DFT results

Task: estimate the HSE12s result for monoclinic Ta₂CoAl₄ in Cm, #8.
Answer: DOS within ~0.2 eV of EF 0.226 states/eV per atom, spin polarization near the Fermi level 13.52 % and largest local spin magnetic moment μ_spin 1.970 μB

Q: What does MVS give for orthorhombic Sn₃S in Pmm2, #25 (remark: doubtful: the k-mesh, or the interpolation on it, may be too coarse)?
A: The DOS within ~0.2 eV of EF is 0.302 states/eV per atom and the average electron speed at the Fermi level is 8.090 10⁵ m/s.

Task: estimate the r2SCAN result for Co3Pd in Pmmn (on the lattice of Co3Ni).
Answer: DOS within ~0.2 eV of EF 0.485 states/eV per atom, spin polarization near the Fermi level -52.88 % and largest local spin magnetic moment μ_spin 1.851 μB

Task: estimate the mTASK result for TiTe3Se in Ama2.
Answer: DOS within ~0.2 eV of EF 0.123 states/eV per atom

Task: estimate the PBEsol result for tetragonal BaPdBN in P4/nmm, #129 (using the CaPdBN cell parameters).
Answer: DOS within ~0.2 eV of EF 0.168 states/eV per atom

Task: estimate the PBEsol result for tetragonal Pd₆AuCu in P4/mmm, #123 (-2.4% uniaxial deformation along [001]) (remark: doubtful).
Answer: DOS within ~0.2 eV of EF 1.033 states/eV per atom

Task: estimate the PBEsol result for tetragonal LuZrN₂ in P4/mmm, #123.
Answer: DOS within ~0.2 eV of EF 0.217 states/eV per atom, average electron speed at the Fermi level 9.160 10⁵ m/s, Hill shear modulus 170.3 GPa, Young's modulus E in the Hill approximation 409.6 GPa, C11 445.8 GPa and C12 149.6 GPa

Task: estimate the r2SCAN result for rhombohedral InCoF₆ in R3̄, #148 (remark: doubtful: the average over energy may be far from the value at the Fermi level itself, and can even change the other way).
Answer: DOS within ~0.2 eV of EF 0.652 states/eV per atom

Task: estimate the HSE12 result for orthorhombic PuGe in Pnma, #62 (biaxially strained by +1% in the (100) plane).
Answer: DOS within ~0.2 eV of EF 0.275 states/eV per atom, spin polarization near the Fermi level 6.65 % and largest local spin magnetic moment μ_spin 5.018 μB

Q: What does LDA give for CdNbPt2 in P4/mmm (on the lattice of MgNbPt2)?
A: The DOS within ~0.2 eV of EF is 0.455 states/eV per atom.

Task: estimate the HSE06 result for NiAgCu2Al6 in P3m1.
Answer: DOS within ~0.2 eV of EF 0.232 states/eV per atom

Task: estimate the LDA result for tetragonal Fe₃Ni₂ in P4/mmm, #123 (+1.6% uniaxial deformation along [100]).
Answer: DOS within ~0.2 eV of EF 0.832 states/eV per atom, spin polarization near the Fermi level -22.16 % and largest local spin magnetic moment μ_spin 2.538 μB
Measurements on unstrained Fe0.6Ni0.4 (alloy, Fm-3m) find an ordered moment of 2.44 μB (polycrystal, for Fe, 298 K, disordered, neutron scattering).

Q: What does r2SCAN give for trigonal SrCd₅Bi₄ in P3̄m1, #164 (-0.5% uniaxial deformation along [112̄0])?
A: The DOS within ~0.2 eV of EF is 0.230 states/eV per atom, the strain energy is 0.093 meV atom⁻¹ and the tension-positive uniaxial stress is -0.151 GPa.

Q: What does HISS+SOC give for trigonal Ta₃MoN₂ in P3m1, #156?
A: The DOS within ~0.2 eV of EF is 0.422 states/eV per atom.

Task: estimate the r2SCAN result for tetragonal Ti₄RuAu in P4/mmm, #123.
Answer: DOS within ~0.2 eV of EF 0.527 states/eV per atom

Q: What does LDA give for rhombohedral SnSb₃ in R3̄m, #166 (+2% uniaxial deformation along [112̄0])?
A: The DOS within ~0.2 eV of EF is 0.317 states/eV per atom.

Q: What does LDA give for monoclinic TiVPd₄ in C2/m, #12?
A: The DOS within ~0.2 eV of EF is 0.906 states/eV per atom.

Task: estimate the HLE17 result for TiNbNi2Zn2 in P-3m1.
Answer: DOS within ~0.2 eV of EF 0.660 states/eV per atom

Task: estimate the PBEsol result for tetragonal Ta₃B₂ in P4/mbm, #127 (-4.5% biaxial strain parallel to (110), zero out-of-plane strain).
Answer: DOS within ~0.2 eV of EF 0.251 states/eV per atom, strain energy 117.0 meV atom⁻¹ and ⟨σ∥⟩ (tension positive) -37.28 GPa

Task: estimate the TASK result for monoclinic SnGeSi₄C₄ in Cm, #8.
Answer: DOS within ~0.2 eV of EF 0.072 states/eV per atom

Task: estimate the SCAN+rVV10 result for trigonal NbSn₂S₂Se₄ in P3m1, #156 (+2.4% biaxial strain parallel to (0001), zero out-of-plane strain).
Answer: DOS within ~0.2 eV of EF 0.641 states/eV per atom, strain energy 14.79 meV atom⁻¹ and ⟨σ∥⟩ (tension positive) 3.802 GPa

Task: estimate the SCAN result for rhombohedral Mg₂PdGaO₆ in R3, #146.
Answer: DOS within ~0.2 eV of EF 0.600 states/eV per atom

Task: estimate the vdW-DF2 result for MoCo3B2 in P6/mmm.
Answer: DOS within ~0.2 eV of EF 0.784 states/eV per atom

Q: What does r2SCAN+SOC give for monoclinic lanthanum dicarbide in C2/m, #12 (using the YC₂ cell parameters)?
A: The DOS within ~0.2 eV of EF is 0.151 states/eV per atom.

Task: estimate the PBEsol result for VCo2Pb in I4/mmm (on the lattice of VCo2Ge).
Answer: DOS within ~0.2 eV of EF 1.422 states/eV per atom, average electron speed at the Fermi level 1.483 10⁵ m/s, spin polarization near the Fermi level 6.98 % and largest local spin magnetic moment μ_spin 0.746 μB

Task: estimate the TM result for MnFeCo3PtNi2 in P2/m.
Answer: DOS within ~0.2 eV of EF 0.910 states/eV per atom, spin polarization near the Fermi level -34.84 % and largest local spin magnetic moment μ_spin 3.132 μB

Task: estimate the HSE06 result for rhombohedral LiSc₄Ru₂ in R3̄m, #166.
Answer: DOS within ~0.2 eV of EF 0.543 states/eV per atom, Hill shear modulus 22.40 GPa, Young's modulus E in the Hill approximation 62.25 GPa, C11 121.0 GPa, C12 80.73 GPa and C13 78.01 GPa

Q: What does r2SCAN give for Mo3Al in Fm-3m?
A: The DOS within ~0.2 eV of EF is 0.803 states/eV per atom, the average electron speed at the Fermi level is 4.622 10⁵ m/s, the Hill shear modulus is 68.51 GPa, the Young's modulus E in the Hill approximation is 186.8 GPa, the C11 is 271.8 GPa and the C12 is 206.2 GPa.

Task: estimate the PBEsol result for MoRu5 in Cmmm (at 1.5 GPa).
Answer: DOS within ~0.2 eV of EF 1.079 states/eV per atom

Task: estimate the r2SCAN+rVV10 result for Fe5WSi4 in P4/mmm.
Answer: DOS within ~0.2 eV of EF 0.250 states/eV per atom

Q: What does PBEsol give for trigonal Nb₂TiTaC₄ in P3m1, #156 (remark: doubtful)?
A: The DOS within ~0.2 eV of EF is 0.453 states/eV per atom.

Task: estimate the r2SCAN-L result for WMn2Ge in P4/mmm (+2.25% biaxial strain in the (001) plane, other dimensions held).
Answer: DOS within ~0.2 eV of EF 0.407 states/eV per atom, average electron speed at the Fermi level 3.453 10⁵ m/s, strain energy 21.96 meV atom⁻¹ and ⟨σ∥⟩ (tension positive) 11.64 GPa